DFT results

Compound  Symmetry  Case  Theory  Remark  Result
polar Pca2₁ phase of ZrO2 with 6.25 cat.% Ca and 12.5 cat.% Ta  -  σ = 0, single SQS configuration, Zr26Ta4Ca2O64  r2SCAN+rVV10  not checked against measurements  Hill bulk modulus 203 GPa; Hill shear modulus 100 GPa
Si(100)-(2×1):H with H–Si–Si–H dimers  -  surface Si atom (bonded to 4 Si, and to Cu of the adsorbate; 1.2 Å below the adsorbate-free surface's top heavy atom) beside the adsorbed product of the step Si-H* + Cu(hfac)2 → Si-Cu(hfac)* + Hhfac, areal coverage of 0.85 per square nanometer  r2SCAN on r2SCAN+rVV10 geometries  the product may have lower forms  Bader charge of Si (ground state) -0.11 e; Bader charge of Si (with the core hole, counting its charge) -1.34 e
reaction Mo(C6H6)2* → Mo(cyclo[CCHCHCHCHCH])(C6H6)* + H* on Si-terminated tetragonal MoSi2(112) precovered with 4.8 CH3 per nm²  -  cell cross-section 1.65 nm^2  r2SCAN+rVV10//rev-vdW-DF2  the same calculation in rev-vdW-DF2 missed its lab check on clean surfaces' barriers; the barrier may be too high, as the path starts above the reactants' lowest state; the barrier may be too low, as DFT didn't follow the whole path; DFT didn't follow the whole path  activation barrier from the adsorbed reactant 1.44 eV; energy of the transition state relative to the gas-phase reactant 0.79 eV
HCl adsorbate on the CoSi(100) slab with mixed Co–Si termination and a pre-existing H adlayer of 15.4 atoms/nm²  -  cell cross-section 1.17 nm^2  RPBE//rev-vdW-DF2  the same calculation in rev-vdW-DF2 missed its lab check on clean surfaces; it binds differently on the clean surface  change in adsorption energy from the clean surface (positive if weaker) 0.07 eV
α-quartz SiO2  P3221  Hf on Si's site next to Hf on Si's site, in its lowest form at each charge  DD-r2SCAN  depends on the cell's size; not checked against measurements  relaxation volume (charge +1, Fermi level at the valence band top) 19.7 Å³; relaxation volume (charge +1, Fermi level at the conduction band bottom) 40.4 Å³
N vacancy with 2 F atoms added near the interface between SiO2 and GaN(1-100)  -  in the GaN, 0.5 Å away from interface 1  r²SCAN  one site in one model; its depth differs with its charge; the same calculation in HSE06 missed its lab check  transition level above valence band of GaN (+1/-1) 2.34 eV
fluorinated α-Al2O3(0001) (5.1 nm⁻² terminal F, 5.1 nm⁻² bridging F)  -  etch step *AlF2 + HCl(g) → *AlF2-Cl + H (on 1 O) (HCl splitting its H-Cl bond), supercell cross-section 1.37 nm²  transition-state theory on r2SCAN+rVV10  not checked against measurements  log10 of the rate of crossing the barrier in s⁻¹ (from the gas at 1 Torr, per free site, 25 °C) -1.3; log10 of the rate of crossing the barrier in s⁻¹ (from the gas at 1 Torr, per free site, 250 °C) 0.3; log10 of the rate of crossing the barrier in s⁻¹ (from the gas at 1 Torr, per free site, 600 °C) 1.3; log10 of the rate constant of crossing the barrier in s⁻¹ (from the adsorbed state, 25 °C) 1.7; log10 of the rate constant of crossing the barrier in s⁻¹ (from the adsorbed state, 250 °C) 6.4; log10 of the rate constant of crossing the barrier in s⁻¹ (from the adsorbed state, 600 °C) 8.9
zinc-blende AlAs  F-43m  Al on As's site, net spin 0 μB at charge +4 and 1 μB at charge +3  DD-r2SCAN  one charge is never the lowest (negative U)  transition level above valence band (+4/+3) 0.25 eV; transition level below conduction band (+4/+3) 2.10 eV